Simulation summary

At the HSE06 hybrid DFT level, monoclinic MgO6PdY2 (P21/c) shows a calculated E_gap of 3.5 eV.

At the r²SCAN+rVV10 level, hexagonal Ac3CuSe7Si (P63) shows a magnetization M of 0.0 μB per atom.

At the GGA-PBEsol level, the (10-10) face of hexagonal BeNi2Ta (P63/mmc) (non-spin-polarized) shows a work function Φ of 4.4 eV.

At the an optimally tuned hybrid with spin-orbit coupling level, rhombohedral BiI2Li4SbSr2 (R3m) shows a calculated E_gap of 1.4 eV.

According to r²SCAN+rVV10, trigonal InS3Sc (P3m1) has an E_f of -1.4 eV atom⁻¹.

At the r2SCAN meta-GGA level, Rh5AgSn2 (P4/mmm) shows an incompressibility of 195 GPa.

At the r²SCAN+rVV10 level, orthorhombic LiNaSnTe2 (Pnma) shows a volume per atom of 29 Å^3/atom.

According to r2SCAN meta-GGA, hexagonal N20Nb12Ta7 (P-6m2) has an incompressibility of 340 GPa.

At the r2SCAN meta-GGA level, Li2Sc2Hf5N8 (P-3m1) shows a mass density of 9.83 g/cm³, a decomposition energy (negative if stable) of 20 meV per atom, an energy of cohesion of 6.62 eV atom⁻¹ and an electronic DOS g(EF) of 0.16 per eV per atom.

At the r2SCAN meta-GGA level, cubic CMg2Ni6 (Fm-3m) shows a mass density of 6.94 g/cm³, a decomposition energy (negative if stable) of -64 meV per atom, an energy of cohesion of 4.51 eV atom⁻¹ and an electronic DOS g(EF) of 0.09 per eV per atom.

At the HSE06 hybrid DFT level, LiClF4 (I-4) shows a calculated E_gap of 5.6 eV.

According to r2SCAN meta-GGA, Li2LuSiN3 (C2/m) has a mass density of 5.57 g/cm³, a decomposition energy (negative if stable) of 180 meV per atom and an energy of cohesion of 5.00 eV atom⁻¹.

At the r²SCAN+rVV10 level, orthorhombic Al3C3Dy (Pnma) shows a shear modulus G of 147 GPa and an elastic modulus (E) of 342 GPa.

According to r2SCAN meta-GGA, tetragonal Pt8Zn (I4/mmm) has a shear modulus G of 78 GPa and an elastic modulus (E) of 213 GPa.

According to r2SCAN meta-GGA, FePd2 (P-3m1) has a maximum local moment m_max of 3.31 Bohr magnetons, a μ0M of 1.04 T, an absolute value of the spin polarization at EF of 62 % and a ferromagnetic stabilization energy relative to the lowest competing magnetic order of 6 meV per magnetic atom.

At the r2SCAN meta-GGA level, cubic Cu3Mn (Pm-3m) shows a magnetization M of 0.0 μB per atom.